DFT results

Compound & Case & Theory & Remark & Electron affinity χ [eV] \\
\hline
Mo2SSe3 & sheet, +0.8% uniaxial strain along a shortest lattice vector & DFT-LDA & doubtful & 3.76 \\
GeBiSbTe4 & 2D sheet & HSE06 hybrid DFT & doubtful & 4.72 \\
BiSbSe3 & sheet & r2SCAN meta-GGA & doubtful & 4.94 \\
bismuth sulphide & 2D sheet, lattice fixed to that of Bi2Se3 & WC & - & 5.75 \\
CoC2N2S2 & sheet & GGA-PBE & - & 4.78 \\
TiMo2S4Se2 & 2D sheet, lattice fixed to that of TiSn2S4Se2 & WC & doubtful & 5.78 \\
manganous bromide & 2D sheet & r2SCAN0 & - & 2.39 \\
SnSSe & 2D sheet & DFT-LDA & doubtful & 5.96 \\